Simulation summary

We ran HSE on CaBePH [P3m1] and found that its calculated bandgap is 1.81 eV.
When Mg30ZnCrO32 [P4/mmm] is calculated with r²SCAN+U, the calculated bandgap is 1.62 eV.
When Sr2PbV2O8 [R3m] is calculated with HSE, the calculated bandgap is 4.76 eV.
When NiPd8Pt2 [C2/m] is calculated with HSE, the calculated bandgap is 0.00 eV.
We ran HSE on C2H7MnO8P [P2_1/c] and found that its calculated bandgap is 5.45 eV.
We ran r²SCAN+U on NpPuO5 [C2/c] and found that its calculated bandgap is 1.13 eV.
When TiPdPt14 [P4/mmm] is calculated with r²SCAN, the calculated bandgap is 0.00 eV.
We ran r²SCAN on GdNi4B [P6/mmm] and found that its calculated bandgap is 0.00 eV.
When CsCrGe2Cl8 [P-3] is calculated with HSE, the calculated bandgap is 3.11 eV.
When CaTiAs2 [R3m] is calculated with HSE, the calculated bandgap is 0.00 eV.
When PuBr2Cl6 [C2/c] is calculated with HSE, the calculated bandgap is 1.57 eV.
When KYP2S6 [P-1] is calculated with HSE, the calculated bandgap is 3.54 eV.